borophosphosilicate glass (Si₂₈B₆P₄O₇₅, B:P:Si = 3:2:14), reaction Si-O + HF → Si-F + H-O of one molecule with one Si-O bond, representative scissile bond of 1.61 Å, attacked Si center 4-fold coordinated by O, departing O 2-fold by Si with a bond angle of 137° by PBE0-D3(BJ) on r2SCAN+rVV10 geometries (remark: barely checked against measurements; the glass is a bond-switching model; probably about 0.2 eV too low, to judge by coupled cluster on molecules; the highest of 2 saddles) -> transition-state energy relative to the gas-phase molecule and pristine glass 0.98 eV, reaction barrier measured from the molecule's most stable state beside the bond 1.16 eV
clean ruthenium (0001) surface, reaction MoCl5 → MoCl4* + Cl* at a full inhibitor layer of acetylacetone (enol) (bound by Hacac → C5H7O2* + ½ H2; 2.5 per nm²), less one molecule per cell,, cell footprint 1.57 nm² by r2SCAN+rVV10 (remark: not checked against measurements) -> ΔE_TS (vs. separated reactants) -4.62 eV, inhibitor-induced shift in transition-state energy (inhibited minus uninhibited surface, each at its best site) 1.20 eV, reaction energy to the adsorbed products, relative to the separated reactants -5.21 eV
a-Si₃N₄ with 4.3 NH₂/nm² and 4.3 NH/nm², reaction NH2* + FC6H4NH2 → C6H5FN* + NH3, cell footprint 1.16 nm² by rev-vdW-DF2//r2SCAN+rVV10 (remark: r2SCAN+rVV10 missed its lab check on barriers; its edge-sharing tetrahedra may be unusually reactive; one patch of a glass that a learned potential made; the slab has a lower form) -> ΔE_TS (vs. separated reactants) 0.87 eV
bare W(110), reaction [C4H11OSi]* + Hf(NMe2)4 → NMe2* + [C4H11OSi]Hf(NMe2)3* (Hf(NMe2)4 = tetrakis(dimethylamido)hafnium) at a full inhibitor layer of methoxytrimethylsilane (bound by SiMe3(OMe) → SiC4H11O* + ½ H2; 2.7 per nm²), 1.48 nm² cell by optB88-vdW//r2SCAN+rVV10 (remark: not checked against measurements; an unconfirmed saddle) -> ΔE_TS (vs. separated reactants) 1.26 eV, ΔE‡ (from the adsorbed state) 2.06 eV